When Sr3Zr2SnO9 in P4/mmm, No. 123 is calculated with DFT (PBE), the enthalpy of formation is -2.92 eV atom⁻¹.
When CrMoNi6 in Pmm2, No. 25 is calculated with DFT (PBE), the enthalpy of formation is -0.05 eV atom⁻¹.
We ran PET-OMAD-S (machine-learned potential) on HfSn2S5Se in P3m1, No. 156 (remark: doubtful: it includes the strain energy of another functional's geometry) and found that its enthalpy of formation is -0.80 eV atom⁻¹.
We ran DFT (PBEsol) on Pd3Sb in I-4, No. 82 (remark: doubtful: it includes the strain energy of another functional's geometry) and found that its enthalpy of formation is -0.30 eV atom⁻¹.
When murdochite-type Ni6MnO8 is calculated with DFT (PBE) (remark: not the ground state), the enthalpy of formation is -0.79 eV atom⁻¹.
When Dy8Fe2Rh3B12 in C2/m is calculated with DFT (PBE), the enthalpy of formation is -0.35 eV atom⁻¹.
When Sn3Si2 in R3m, No. 160 is calculated with SCAN (remark: doubtful: it includes the strain energy of another functional's geometry), the enthalpy of formation is 0.20 eV atom⁻¹.
We ran DFT (PBE) on GeZnO2 in Cmmm, No. 65 and found that its enthalpy of formation is -0.99 eV atom⁻¹.
When CSi7 in R3m, No. 160 is calculated with DFT (PBE), the enthalpy of formation is 0.22 eV atom⁻¹.
When YTiO3 in P6_3/mmc, No. 194 is calculated with DFT (PBE), the enthalpy of formation is -3.20 eV atom⁻¹.
We ran rev-vdW-DF2 on CrNbAs2Cl2 in P-6m2, No. 187 and found that its enthalpy of formation is -0.49 eV atom⁻¹.
When CuAlO2 in P3m1, No. 156 is calculated with r2SCAN meta-GGA (remark: doubtful: it includes the strain energy of another functional's geometry), the enthalpy of formation is -1.80 eV atom⁻¹.
When SiTiN2F2 in Cmmm, No. 65 is calculated with SevenNet-l3i5 (machine-learned potential) (remark: doubtful: it includes the strain energy of another functional's geometry), the enthalpy of formation is -1.71 eV atom⁻¹.
When Y3Sc4InN8 in Pm, No. 6 is calculated with MACE-MPA-0 (machine-learned potential), the enthalpy of formation is -1.55 eV atom⁻¹.
When Al2TeSe in R3m is calculated with PBE+D3(BJ)+SOC, the enthalpy of formation is -0.43 eV atom⁻¹.
When CdGa2O4 in R3m is calculated with DFT (PBEsol), the enthalpy of formation is -1.66 eV atom⁻¹. In the lab, CdGa2O4 (Fd-3m) shows a formation enthalpy of -1355 kJ/mol (298 K).
When CdSnO2 in P4mm, No. 99 is calculated with DFT-LDA, the enthalpy of formation is -1.19 eV atom⁻¹.
When BaCaTi2O6 in Amm2, No. 38 is calculated with RPBE, the enthalpy of formation is -2.92 eV atom⁻¹.
We ran MACE-MPA-0 (machine-learned potential) on WMoS3Se in P3m1, No. 156 (remark: doubtful: it includes the strain energy of another functional's geometry) and found that its enthalpy of formation is -0.76 eV atom⁻¹.
We ran DFT (PBE) on Al4Ga3As7 in R3m, No. 160 (R3m ordering, 14% unlike pairs) and found that its enthalpy of formation is -0.43 eV atom⁻¹.
We ran DFT (PBE) on Pb2HfTiO6 in P4/mmm, No. 123 and found that its enthalpy of formation is -2.36 eV atom⁻¹.
We ran PET-MAD-S 1.6 (machine-learned potential) on InGaSb2 in P3m1 and found that its enthalpy of formation is -0.20 eV atom⁻¹.
We ran rVV10 on CoAl2 in P-3m1, No. 164 and found that its enthalpy of formation is -0.22 eV atom⁻¹.
When La5Si3 in I4/mcm, No. 140 is calculated with MACE-MPA-0 (machine-learned potential), the enthalpy of formation is -0.61 eV atom⁻¹.
We ran PET-OMat-S (machine-learned potential) on Ba3B in P63/mcm (remark: doubtful: it includes the strain energy of another functional's geometry) and found that its enthalpy of formation is 0.40 eV atom⁻¹.
We ran DFT (PBE) on NbCu in R-3m, No. 166 (remark: doubtful: it includes the strain energy of another functional's geometry) and found that its enthalpy of formation is 0.26 eV atom⁻¹.
We ran r2SCAN meta-GGA on LaAgTi2O6 in P4/mmm, No. 123 (remark: doubtful: it includes the strain energy of another functional's geometry) and found that its enthalpy of formation is -3.06 eV atom⁻¹.
We ran DFT (PBE) on AlBNSb in Pmm2, No. 25 and found that its enthalpy of formation is 0.02 eV atom⁻¹.
We ran DFT-LDA on In3AlS4 in I-42m, No. 121 and found that its enthalpy of formation is -0.72 eV atom⁻¹.
When Sc3InN4 in R-3m, No. 166 is calculated with DFT (PBEsol), the enthalpy of formation is -1.51 eV atom⁻¹.
When NbTi3Si2Ge2 in Pmmm, No. 47 is calculated with DFT (PBE), the enthalpy of formation is -0.43 eV atom⁻¹.
We ran PBE+U on CsNa2Fe2F7 in I4/mmm, No. 139 and found that its enthalpy of formation is -2.75 eV atom⁻¹.